First-principles data

- (100)-oriented IrO₄Ti surface (space group Cmmm, #65), 12.8 Å thick film: PBEsol average nearest-neighbor distance ⟨d_NN⟩ 1.917 Å, separation of the film's two opposite outermost atomic planes 12.06 Å, shortest nearest-neighbor distance 1.845 Å
- BiSb₃Se₃Te₃ (space group Cm, #8), two-dimensional structure, 1-layer: PET-MAD-S 1.6+D3(BJ) (machine-learned potential) cleavage energy 0.3 J m⁻²